Computed values

amorphous SiO<sub>2</sub> with 4.1 OH per 100 Å² of surface, reaction O-H* + HfCl4 → O-HfCl3* + HCl at a full inhibitor layer of dichlorodimethylsilane (bound by SiMe2Cl2 + H* → SiC2H6Cl* + HCl; 2.8 per nm²), 1.45 nm² cell, gas at 10 Pa; transition-state theory on optB88-vdW//r2SCAN+rVV10 (remark: not checked against measurements; one patch of a glass that a learned potential made; the slab has a lower form; with estimated vibrations); log10(r<sub>net</sub> / s⁻¹) per site at 150 °C, competing reactions neglected -1.5; log10(r<sub>net</sub> / s⁻¹) per site at 250 °C, competing reactions neglected -1.3; log10(r<sub>net</sub> / s⁻¹) per site at 350 °C, competing reactions neglected -1.2
amorphous Si3N4 with 4.3 NH2 and 4.3 NH per nm², reaction N-H* + Hf(NEtMe)4 → N-Hf(NEtMe)3* + HNEtMe (Hf(NEtMe)4 = tetrakis(ethylmethylamido)hafnium) at a full inhibitor layer of butanal (bound by butanal → C4H8O*; 0.9 per nm²), 1.16 nm² cell, gas at 10 Pa; transition-state theory on rev-vdW-DF2//r2SCAN+rVV10 (remark: not checked against measurements; crowded by its periodic images; its edge-sharing tetrahedra may be unusually reactive; one patch of a glass that a learned potential made; the slab has a lower form; with estimated vibrations); log10(r<sub>net</sub> / s⁻¹) per site at 150 °C, competing reactions neglected 0.3; log10(r<sub>net</sub> / s⁻¹) per site at 250 °C, competing reactions neglected -0.8; log10(r<sub>net</sub> / s⁻¹) per site at 350 °C, competing reactions neglected -1.6